According to LAK on r2SCAN geometries, a Zn atom (bonded to 4 O; 2.43 Å from the defect) at an O vacancy holding two H (charge +2; as one H on metal and a hydroxyl; the missing O was bonded to 4 In; nearest metals In at 2.1 Å, In at 2.3 Å, In at 2.3 Å, In at 2.6 Å and Ga at 3.5 Å) in amorphous indium gallium zinc oxide with an atomic ratio of In:Ga:Zn = 3:1:2 (remark: such values missed their lab check; a learned potential made the glass) has a quadrupole coupling C_Q of ⁶⁷Zn of 16.1 MHz.
At the r2SCAN molecular dynamics level, the Al primary knock-on atom (PKA) in aluminium nitride in P63mc (wurtzite, coordinated by 4 N, 192-atom supercell at 0 K, recoil direction about 3° from [000-1] and 69° from the direction to a bonded neighbor, impact parameter 0.2 Å with the N atom 3.1 Å ahead) shows a greatest kinetic energy of any other atom (after a recoil of 11.9 eV) of 1.6 eV, a greatest kinetic energy of any other atom (after a recoil of 14.3 eV) of 2.4 eV, a greatest kinetic energy of any other atom (after a recoil of 17.2 eV) of 3.3 eV, a greatest kinetic energy of any other atom (after a recoil of 20.6 eV) of 4.7 eV, a greatest kinetic energy of any other atom (after a recoil of 24.8 eV) of 6.5 eV and a greatest kinetic energy of any other atom (after a recoil of 29.7 eV) of 8.7 eV.
At the r2SCAN meta-GGA level, an O atom (bonded to 3 In; 2.97 Å from the defect) at an O vacancy holding one H (charge -1; as H on metal; the missing O was bonded to 2 In and 1 Ga; nearest metals Ga at 1.5 Å, In at 2.0 Å, In at 2.6 Å, In at 3.2 Å and Ga at 3.2 Å) in amorphous InGaO_x (In/Ga = 2/1) (remark: such values missed their lab check; a learned potential made the glass; it may ionize in a larger cell; metals trap two of the electrons, and in HSE06 such forms are almost never as stable as charge +1) shows a quadrupole coupling C_Q of ¹⁷O of 4.64 MHz and a field-gradient asymmetry η of 0.05.
According to RPBE//r2SCAN+rVV10, the reaction O-H* + VCl4 → O-VCl3* + HCl (first ligand exchange) on α-cristobalite SiO2(101) with 4.9 Q3 silanols (single Si-OH) per nm² (1.63 nm² slab cell) (remark: r2SCAN+rVV10 missed its lab check on barriers) has an activation barrier (from the adsorbed state) of 0.70 eV, a transition-state energy (relative to the separated reactants) of 0.94 eV, a reverse barrier (from the adsorbed products) of 0.37 eV and an overall barrier (largest rise from any state to a later one, desorption included) of 0.94 eV.
According to HSE06 ΔSCF on r2SCAN+rVV10 geometries, an O atom (bonded to H and Si, and to Hf of the surface; donating an H bond to O) of intact adsorbed SiMe3(OH) on OH-terminated m-HfO2(-111) (terminal OH: 2.3 nm⁻², bridging OH: 2.3 nm⁻²) (surface coverage 0.76 nm⁻²) (remark: not checked against measurements) has a core-level O 1s binding-energy shift (relative to O bonded to H and Si in gaseous SiMe3(OH)) of -0.97 eV.
According to TASK, V_In near the interface of coherently strained In0.5Ga0.5As on InP(001) (8.1 Å into the In0.5Ga0.5As from interface 1, site bonded to 4 As) (remark: one site in one model; the defect moves or rebonds away from this site; not converged with the cell's size; the same calculation in HSE06 missed its lab check) has a transition level above valence band of In0.5Ga0.5As (+1/-2) of 0.29 eV.
According to PBEsol + Kubo-Greenwood, amorphous Ir30Ta45N25 (melt-quenched, atoms at rest) (remark: the same calculation in r2SCAN missed its lab check on glasses; a learned potential made the glass) has a residual resistivity of 225 μΩ cm.
At the RPBE ΔSCF on r2SCAN+rVV10 geometries level, an I atom (bonded to 3 Pd of the surface; one of 2 alike) of reacted SiH2I2 (split into SiH (on Pd), H (on Pd) and 2 × I (on Pd)) on clean Pd(111) (surface coverage 0.95 nm⁻²) (remark: not checked against measurements; other products may be lower) shows a core-level I 3d5/2 binding-energy shift (relative to I bonded to Si in gaseous SiH2I2, after adding the adsorbate-free surface's work function) of -2.18 eV.
At the r2SCAN-D4//ωB97X-D3(BJ) level, the gas-phase dissociative electron attachment e⁻ + Y(iPr)Cl2 → Y(iPr)Cl + Cl⁻ (remark: not checked against measurements) shows a thermochemical threshold energy at 0 K of 1.80 eV.
At the optB88-vdW//rev-vdW-DF2 level, RhF6 on Si-terminated MnP-type RhSi(011) (cell axes b < a < c) pre-covered with 20.2 Rh/nm² (simulation cell of 1.58 nm² in the surface plane) (remark: the same calculation in rev-vdW-DF2 missed its lab check on clean surfaces; an adsorbed state may be short-lived; it may split as it lands) shows a change in adsorption energy from the clean surface (positive if weaker) of 0.81 eV.
According to r2SCAN ΔSCF on r2SCAN+rVV10 geometries, a surface Pt atom (bonded to 9 Pt, and to W of the adsorbate; 0.1 Å above the adsorbate-free surface's top heavy atom; one of 3 alike) beside the adsorbed product of the step WCl4* → WCl3* + Cl* (earlier: WCl5 dissociates at its bond to Cl) on clean Pt(111) (surface coverage 0.94 nm⁻²) (remark: its lab check passed, but had no case like this; the program warned about the relaxation's electronic state; the product may have lower forms) has a core-level Pt 4f7/2 binding energy (from the Fermi level, calibrated to one measured line) of 71.46 eV, a core-level Pt 4f7/2 binding-energy shift (relative to the substrate's own line) of 0.40 eV, an initial-state part of the Pt 4f7/2 shift (relative to the substrate's own line) of 0.11 eV and a final-state (screening) part of the Pt 4f7/2 shift (relative to the substrate's own line) of 0.29 eV.
According to optB88-vdW//rev-vdW-DF2, AlH3(N(CH3)3)* → AlH3* + N(CH3)3* on Mo(110) precovered with 14.3 Al per nm² (simulation cell of 1.12 nm² in the surface plane) (remark: the same calculation in rev-vdW-DF2 missed its lab check on clean surfaces' barriers) has an activation barrier from the adsorbed reactant of 0.62 eV and an energy of the transition state relative to the gas-phase reactant of -1.02 eV.
At the ωB97X-D3(BJ) level, the gas-phase addition of N2H4 to W((CH3)3CN)2(N(CH3)2)2 giving W((CH3)3CNH)((CH3)3CN)(N(CH3)2)2(NH2NH) shows a reaction entropy at 298 K and 1 bar of -197.0 J/(mol K) and a zero-point contribution to the reaction enthalpy of 8.2 kJ/mol.
At the DFT-LDA level, Mg-doped rock-salt CaO (4 Mg replacing Ca in 16 formula units) (single SQS, zero stress, space group Cm, pseudocubic a ≤ b ≤ c) (remark: the same calculation in r2SCAN+rVV10 missed its lab check) shows a soft-mode frequency along a of 242 cm-1, a soft-mode frequency along b of 242 cm-1, a soft-mode frequency along c of 75 cm-1, a soft-mode share of the ionic permittivity along a of 0.11, a soft-mode share of the ionic permittivity along b of 0.11 and a soft-mode share of the ionic permittivity along c of 0.62.
At the HSE06-D3(BJ)//r2SCAN+rVV10 level, the etch reaction LaF3(s) + 3 Hdmae(g) → La(dmae)3(g) + 3 HF(g) (dmae = 2-dimethylaminoethoxide) of LaF3 bulk in P-3c1 (remark: only r2SCAN+rVV10 has a lab check's verdict) shows an overall reaction energy per atom removed of 4.91 eV.
At the LAK + defect scattering theory level, Cl on Si's site near Si on Hf's site in HfSi2 in Cmcm (remark: not checked against measurements) shows a residual resistivity in the dilute limit (averaged over directions) of 47.8 μΩ cm per at.%.
According to r2SCAN meta-GGA, H incorporated on the P sublattice (HP) in Ga3AlP4 in P-43m (atomically ordered alloy) has a Bader charge of the H atom (defect charge +2) of -0.74 e, a Bader charge of the H atom (defect charge 0) of -0.64 e, a Bader charge of the H atom (defect charge -1) of -0.57 e and a Bader charge of the H atom (defect charge -2) of -0.52 e.
According to r2SCAN with HSE06 band edges, a C interstitial defect (C(i)) in MgZn3Se4 in P-43m (ordered alloy, under the most favorable growth conditions for the defect, Δμ_C = 0 eV relative to the elemental phase) (remark: a lower state may be missing; not checked against measurements) has a formation energy with Fermi level in mid gap of 5.32 eV.
According to r2SCAN+rVV10//rev-vdW-DF2, Cl-precovered Rh(211) (5.6 Cl per nm²) with adsorbed H2O (simulation cell of 1.07 nm² in the surface plane) (remark: the same calculation in rev-vdW-DF2 missed its lab check on clean surfaces; the slab's lower magnetic state isn't used) has an adsorption energy (negative if bound) of -0.92 eV and a change in adsorption energy from the clean surface (positive if weaker) of -0.12 eV.
At the CCSD(T)//ωB97X-D3(BJ) level, the gas-phase ion-pair formation e⁻ + LaH(iPr)2 → LaH(iPr)⁺ + iPr⁻ + e⁻ (remark: not checked against measurements) shows a thermochemical threshold energy at 0 K of 7.73 eV.
At the ωB97M-V/C-PCM//B3LYP-D4 level, the cleavage of the Ga–O bond by HF in water for the GaCl2(H2O)-OGa(OH)2(H2O) cluster model of Ga2O3 (3 additional explicit water molecules, 1 M etchant, pathway in which the metal first binds the incoming group) (remark: this method missed its lab check; the metal has fewer neighbors than in many solids, so may react far more easily than its film; the metal may hold too few waters; ωB97M-V's barriers on metals are below measured ones; forms with a further bridge, which can be much lower, were left out) shows a Gibbs energy barrier at 25 °C (largest rise from the reactants or any minimum reached first) of 16.7 kJ/mol and a log10 of the Eyring rate per bond in s⁻¹ (25 °C, 1 mol/L of etchant) of 9.9.
According to r2SCAN + transition-state theory with a kT/h prefactor, an N vacancy near the interface of a Si3N4 layer on the polar faces of Al0.25Ga0.75N (1.4 Å into the amorphous Si3N4 from interface 2, the N face, (000-1), of Al0.25Ga0.75N against Si3N4, total charge +1, reaction: the N vacancy + H2 → 2 H on its cations) (remark: one path at one site in one model; the bonds that change differ from those named; the reactants have a lower arrangement; not checked against measurements) has a log10 of the zero-point-corrected forward rate per second (at 125 °C) of 4.5 and a log10 of the zero-point-corrected forward rate per second (at 400 °C) of 8.2.
At the rev-vdW-DF2//r2SCAN+rVV10 level, the reaction GaCl3(g) → GaCl2* + Cl* (dissociative adsorption; GaCl2 goes to the Sb atom and Cl to the Ga atom) at two bonded surface atoms (bare Ga and bare Sb) on unpassivated clean GaSb(110) surface (1.58 nm² slab cell) (remark: not checked against measurements) shows an adsorption energy before reaction (negative if bound) of -1.89 eV and a reaction energy (from the separated reactants to the product) of -1.58 eV.
At the ωB97M-V/C-PCM//B3LYP-D4 level, the aqueous cleavage of the Sn-O bond of Sn(OH)3-OIn(OH)2(H2O) (a cluster model of an oxide of In, Ga, Zn or Sn, such as IGZO or ITO) by oxalic acid (3 further explicit waters, etchant at 1 mol/L, a path on which the metal first binds the new group) (remark: this method missed its lab check; includes the metal's uptake of water; the metal may hold too few waters; forms with a further bridge, which can be much lower, were left out) shows a Gibbs energy of the reactant complex relative to the separated reactants (25 °C) of -34.3 kJ/mol, a Gibbs energy of the first transition state relative to the separated reactants (Sn-O forms, 25 °C) of -33.7 kJ/mol, a Gibbs energy of the intermediate relative to the separated reactants (with the bond whole and a new group other than water on the metal, 25 °C) of -91.5 kJ/mol, a Gibbs energy of the second transition state relative to the separated reactants (Sn-O breaks and H transfer, 25 °C) of -30.4 kJ/mol and a Gibbs energy of the product complex relative to the separated reactants (25 °C) of -76.2 kJ/mol.